Q: What does HSE06 on r²SCAN geometries give for Ir dissolved interstitially in a-Si:H with 10% H (charge 0, mean over cells) (remark: not checked against measurements; a learned potential made the glass; a lower path may be missing; a saddle is unconfirmed)?
A: The overall barrier to travel 10 Å from the most stable position is 2.34 eV.

Task: estimate the r2SCAN meta-GGA result for Ir_i in a-SiCN:H ([H] = 21 at.%) (charge +1, mean over cells) (remark: not checked against measurements; the glass is a bond-switching model; a saddle is unconfirmed; the guest binds to a flaw of the glass in some cells; a lower path may be missing).
Answer: overall barrier to travel 10 Å from the most stable position 5.93 eV

Q: What does DD-PBE0 on r²SCAN geometries give for an additional cobalt atom in the amorphous ZrSiO4 matrix (charge +2, mean over cells) (remark: not checked against measurements; a learned potential made the glass)?
A: The overall barrier to travel 10 Å from the most stable position is 1.85 eV.

Task: estimate the r2SCAN meta-GGA result for an additional rhodium atom in the amorphous HfAl2O5 matrix (charge +1, mean over cells) (remark: not checked against measurements; a learned potential made the glass; may be too low, as a lower state was found; a lower path may be missing).
Answer: overall barrier to travel 10 Å from the most stable position 2.68 eV

Q: What does PBEsol on r²SCAN geometries give for an additional rhodium atom in the amorphous LaAlO3 matrix (charge 0, mean over cells) (remark: not checked against measurements; a learned potential made the glass)?
A: The overall barrier to travel 10 Å from the most stable position is 1.56 eV.

Q: What does r²SCAN+rVV10 on r²SCAN geometries give for an additional nickel atom in the amorphous As2Se3 matrix (charge 0, mean over cells) (remark: not checked against measurements; a learned potential made the glass; the guest binds to a flaw of the glass in some cells)?
A: The overall barrier to travel 10 Å from the most stable position is 1.34 eV.

Q: What does PBEsol on r²SCAN geometries give for an additional lanthanum atom in the amorphous SrTiO3 matrix (charge +3, mean over cells) (remark: not checked against measurements; a learned potential made the glass; a lower path may be missing)?
A: The overall barrier to travel 10 Å from the most stable position is 3.99 eV.

Q: What does PBEsol on r²SCAN geometries give for an added nickel atom in amorphous SiO2 of low density (charge +1, mean over cells) (remark: not checked against measurements; the glass is a bond-switching model)?
A: The overall barrier to travel 10 Å from the most stable position is 0.87 eV.

Q: What does HSE06 on r²SCAN geometries give for an additional cobalt atom in the amorphous Na2Si2O5 matrix (charge +2, mean over cells) (remark: not checked against measurements; a learned potential made the glass; a lower path may be missing)?
A: The overall barrier to travel 10 Å from the most stable position is 2.11 eV.

Q: What does r²SCAN+rVV10 on r²SCAN geometries give for an extra Ir atom in amorphous Hf2Si2O5N2 (charge 0, mean over cells) (remark: not checked against measurements; a learned potential made the glass)?
A: The overall barrier to travel 10 Å from the most stable position is 3.11 eV.

Task: estimate the DD-PBE0 on r²SCAN geometries result for an extra nickel atom in CH2-bridged organosilicate glass (SiCOH) with a CH2 bridge fraction of 0.25 (charge +1, mean over cells) (remark: not checked against measurements; the glass is a bond-switching model; an electronic state is unsure).
Answer: overall barrier to travel 10 Å from the most stable position 0.91 eV

Task: estimate the PBEsol on r²SCAN geometries result for an additional ruthenium atom in the amorphous TiSi2O6 matrix (charge 0, mean over cells) (remark: not checked against measurements; a learned potential made the glass; an electronic state is unsure; a saddle is unconfirmed; a lower path may be missing).
Answer: overall barrier to travel 10 Å from the most stable position 1.82 eV

Task: estimate the HSE06 on r²SCAN geometries result for an additional aluminum atom in the amorphous La2O3 matrix (charge +3, mean over cells) (remark: not checked against measurements; a learned potential made the glass; may be too low, as a lower state was found; the glass settles at the lowest site, which raises the barrier; a lower path may be missing; a saddle is unconfirmed).
Answer: overall barrier to travel 10 Å from the most stable position 4.49 eV

Q: What does HSE06 on r²SCAN geometries give for an additional calcium atom in an amorphous SiOCN matrix containing 11% hydrogen (charge 0, mean over cells) (remark: not checked against measurements; the glass is a bond-switching model)?
A: The overall barrier to travel 10 Å from the most stable position is 2.12 eV.

Task: estimate the HSE06 on r²SCAN geometries result for an interstitial Be solute atom in hydrogen-containing amorphous silicon nitride (SiN:H, 20% H) (charge 0, mean over cells) (remark: not checked against measurements; the glass is a bond-switching model; a lower path may be missing; may be too low, as a lower state was found; the guest binds to a flaw of the glass in some cells).
Answer: overall barrier to travel 10 Å from the most stable position 3.05 eV

Q: What does r2SCAN meta-GGA give for an additional yttrium atom in an amorphous SiBCN matrix containing 8% hydrogen (charge +1, mean over cells) (remark: not checked against measurements; the glass is a bond-switching model; the guest binds to a flaw of the glass in some cells; may be too low, as a lower state was found; a lower path may be missing)?
A: The overall barrier to travel 10 Å from the most stable position is 4.03 eV.

Q: What does HSE06 on r²SCAN geometries give for an extra Bi atom in amorphous La2O3 (charge +1, mean over cells) (remark: not checked against measurements; a learned potential made the glass; a lower path may be missing; a saddle is unconfirmed; the glass settles at the lowest site, which raises the barrier)?
A: The overall barrier to travel 10 Å from the most stable position is 6.57 eV.